Simulation summary

| compound | symmetry | case | theory | remark | total magnetic moment per atom [Bohr magnetons per atom] | experiment |
|---|---|---|---|---|---|---|
| copper vanadium oxide (Cu2V2O7) | #12 | [100]–[010] shear strain: +1.12% | PBE+U | - | 0.00 | - |
| iron boride (FeB) | #62 | -1.5% biaxial strain parallel to (001) | PBE | - | 0.58 | unstrained FeB (FeB type, Pnma): saturation moment per atom = 0.56 μB (bulk magnetic measurements) |
| Co2CuAl2 intermetallic | #139 | - | PBE | - | 0.49 | - |
| brucite-type H2NiO2 | - | under 2 GPa | rSCAN | - | 0.40 | - |
| strontium cobalt tungsten sulfide (Sr2CoWS6) | #225 | under 2 GPa | rVV10 | - | 0.11 | - |
| barium iron lead oxide (BaFe2PbO6) | #123 | ε_biax = -2.4% in the (001) plane, all other strains zero | RPBE | - | 0.68 | - |
| barium magnesium vanadium oxide (Ba3MgV2O9) | #164 | - | PBE+U | - | 0.00 | - |
| A15 V3Ga | Pm-3n | - | PBE | - | 0.19 | - |
| FeCo2Ni intermetallic | #156 | - | LDA | - | 1.55 | - |
| BaTi3O6 | P4/mmm | at 12 GPa | PBE | doubtful: the run may have ended in a false, metastable or unconverged electronic or spin state | 0.17 | - |
| α-NaMnO2 | #12 | - | PBEsol | not the ground state | 1.00 | - |
| YMnSi | P4/nmm | - | r2SCAN | - | 0.65 | - |
| palladium rhenium selenide (PdReSe4) | #156 | under 0.5 GPa | LDA | - | 0.15 | - |
| MnCoAl2 intermetallic | #123 | - | PBEsol | - | 0.37 | - |
| cesium vanadium tungsten oxide (CsVWO6) | #74 | - | r2SCAN | - | 0.00 | - |
| CdFeOS | #160 | - | WC | - | 0.92 | - |
| HfNbTiO6 | Imm2 | - | PBEsol | - | 0.02 | - |
| Mn3Co3Pt2 | P4mm | - | LDA | not the ground state | 1.90 | - |
| FeWN2 | P-6m2 | - | PBEsol | - | 0.00 | - |
| TlBiCr2O6 | Pmm2 | on the lattice of TlBiMo2O6 | r2SCAN | - | 0.41 | - |
| Mn5O8 | C2/m | -3.6% uniaxial strain along [010], other dimensions held | PBEsol | - | 0.08 | - |
| NiCu9 | P-6m2 | -2% uniaxial strain along [11-20] | PBEsol | - | 0.00 | - |
| barium vanadium sulfide (BaVS3) | #194 | - | LDA | - | 0.09 | - |
| L10 MnPt | - | ε_biax = +3% in the (001) plane, all other strains zero | PBEsol | - | 0.00 | - |
| TiNb3Co4 intermetallic | #123 | -2% biaxial strain parallel to (001) | LDA | - | 0.00 | - |
| bismuth vanadium sulfide (BiVS4) | #187 | ε_[11-20] = +0.8%, uniaxial | PBE+D3(BJ) | - | 0.14 | - |
| Co5Pt2Cu intermetallic | #156 | +1% biaxial strain parallel to (0001) | r2SCAN | - | 1.21 | - |
| rhenium manganese indium carbide (Re3Mn3In2C2) | #115 | -3% biaxial strain parallel to (001) | PBE | not the ground state | 0.63 | - |
| FeCoNi2 | Pmmm | on the lattice of FeCoPt2 | r2SCAN | - | 1.64 | - |
| MnCoPd2 intermetallic | #47 | - | r2SCAN | - | 1.69 | - |
| manganese ruthenium oxide (MnRu2O4) | #141 | - | r2SCAN | - | 0.43 | - |
| PtNi3 intermetallic | #166 | alternating spin-up and spin-down (11-20) planes | PBEsol | - | 0.00 | Ni0.75Pt0.25 (alloy): saturation moment per atom = 0.44 μB |